Simulation summary

At the ωB97X-D3(BJ) level, the gas-phase ligand exchange Ti(N(CH3)2)2Cl2 + AlH3 → TiH(N(CH3)2)Cl2 + AlH2(N(CH3)2) shows a reaction entropy at 298 K and 1 bar of 22.6 J/(mol K) and a zero-point contribution to the reaction enthalpy of 5.1 kJ/mol.

At the ωB97X-D3(BJ) level, the vapor-phase conversion of MoO$_{2}$Br$_{2}$ and Al(CH$_{3}$)$_{2}$Cl into MoO$_{2}$BrCl and Al(CH$_{3}$)$_{2}$Br by exchange of ligands shows a reaction entropy at 298 K and 1 bar of 6.1 J/(mol K) and a zero-point contribution to the reaction enthalpy of 0.3 kJ/mol.

At the ωB97X-D3(BJ) level, vapor-phase SiF$_{2}$ insertion into a bond of Ga(CH$_{3}$)$_{3}$ producing Ga(SiF$_{2}$CH$_{3}$)(CH$_{3}$)$_{2}$ shows a reaction entropy at 298 K and 1 bar of -139.6 J/(mol K) and a zero-point contribution to the reaction enthalpy of 9.1 kJ/mol.

At the ωB97X-D3(BJ) level, the gas-phase ligand exchange RhCp(CO)2 + AlH3 → RhH(CO)2 + AlH2Cp shows a reaction entropy at 298 K and 1 bar of 44.4 J/(mol K) and a zero-point contribution to the reaction enthalpy of 1.2 kJ/mol.

According to ωB97X-D3(BJ), the gas-phase protolysis RhF6 + HI → RhF5I + HF (remark: spin-contaminated; a ground state's spin is unsure) has a reaction entropy at 298 K and 1 bar of 22.1 J/(mol K) and a zero-point contribution to the reaction enthalpy of 3.4 kJ/mol.

At the ωB97X-D3(BJ) level, the vapor-phase conversion of Rh(CH$_{2}$CHCH$_{2}$)(CO) into RhH(CH$_{2}$CHCH$_{2}$)(NH$_{2}$)(CO) via NH$_{3}$ oxidative addition shows a reaction entropy at 298 K and 1 bar of -151.9 J/(mol K) and a zero-point contribution to the reaction enthalpy of 1.7 kJ/mol.

At the ωB97X-D3(BJ) level, the gas-phase protolysis NbCl5 + (CH3)2NNH2 → Nb(CH3N(CH3)NH)Cl4 + HCl shows a reaction entropy at 298 K and 1 bar of -24.0 J/(mol K) and a zero-point contribution to the reaction enthalpy of -12.3 kJ/mol.

At the ωB97X-D3(BJ) level, the vapor-phase conversion of RhF$_{6}$ and SiH$_{2}$Cl$_{2}$ into RhClF$_{5}$ and SiH$_{2}$ClF by exchange of ligands shows a reaction entropy at 298 K and 1 bar of 33.2 J/(mol K) and a zero-point contribution to the reaction enthalpy of -2.7 kJ/mol.